the gas-phase reaction TeFCl → TeCl + F by a collision-limit estimate on r2SCAN-D4//PBE0-D3(BJ) (remark: not checked against measurements; spin-orbit coupling is treated only roughly) => log10 of an upper bound on the high-pressure rate constant in s⁻¹ (200 °C) -22.1, log10 of an upper bound on the high-pressure rate constant in s⁻¹ (300 °C) -15.5, log10 of an upper bound on the high-pressure rate constant in s⁻¹ (400 °C) -10.8
partially F-terminated AlN(0001) (three F to every four top Al atoms), Hf atom (bonded to 4 Cl, and to 2 F of the surface) of intact adsorbed HfCl4, adsorbate coverage of 1.00 per nm² by PBEsol ΔSCF on r2SCAN+rVV10 geometries (remark: not checked against measurements; the slab has an unscreened polarization field; a bond of the surface opens; less sure for a transition metal in a compound) => core-level Hf 4f7/2 binding-energy shift (relative to Hf bonded to 4 Cl in gaseous HfCl4) -0.35 eV